## H-terminated Si(111), reaction GeH3SiH3(g) + H* → GeH3* + SiH4(g) (exchange with a surface group; the molecule's Ge atom gives one of its own H atoms to the leaving group, and takes the surface's) at a surface Si atom, 1.15 nm² surface cell
r2SCAN+rVV10 results
ZPVE correction to ΔE‡ referenced to the adsorbed reactants: -0.06 eV
ΔZPE (separated reactants → transition state): -0.05 eV
zero-point vibrational energy (ZPVE) correction to the adsorption energy prior to reaction: 0.02 eV
ZPE correction to the reaction energy from separated reactants to separated products: -0.02 eV

## α-cristobalite SiO2(101) with 4.9 single silanols per nm², reaction Zn-O-H* + InMe3 → Zn-O-InMe2* + CH4 (next cycle's ligand exchange; following O-H* + ZnMe2 → O-ZnMe* + CH4 and then O-ZnMe* + H2O → O-Zn(OH)* + CH4; the grafted Zn is bonded to one O and one OH of the surface), 1.63 nm² cell
r2SCAN+rVV10 results
ZPVE correction to ΔE‡ referenced to the adsorbed reactants: -0.12 eV
ΔZPE (separated reactants → transition state): -0.07 eV
zero-point vibrational energy (ZPVE) correction to the adsorption energy prior to reaction: 0.05 eV

## clean (11$\bar{2}$0) surface of 4H-SiC, etch step SF6(g) → 4 F (each on 1 Si) + SF2 (on 1 C) (SF6 breaking its S-F bond), surface unit cell of 1.07 nm²
r2SCAN+rVV10 results
ZPE correction to E$_{a}$ (from the adsorbed state): -0.07 eV
ΔZPE of the transition state relative to the separated reactants: -0.06 eV
zero-point energy contribution to the adsorption energy prior to reaction: 0.01 eV

## (OH + H)/Ge(100)-(2×1) (one pair on each dimer, every OH on the same side of the row), etch step (*Ge)2(*GeH)Ge(OH) + HF(g) → (*Ge)2GeF(OH) + *GeH2 (HF breaking the Ge-Ge dimer bond), at the Ge coordinated before reaction to one O (1.80 Å) and three Ge (2.44, 2.45, 2.51 Å), the 2.51 Å bond breaking, 1.28 nm² cell
r2SCAN+rVV10 results
barrier ZPE correction (referenced to the adsorbed initial state): -0.10 eV
ΔZPE (separated reactants → TS): 0.00 eV
zero-point contribution to the adsorption energy of the reactant: 0.09 eV
zero-point vibrational energy (ZPVE) contribution to the reaction energy from isolated reactants to product: 0.01 eV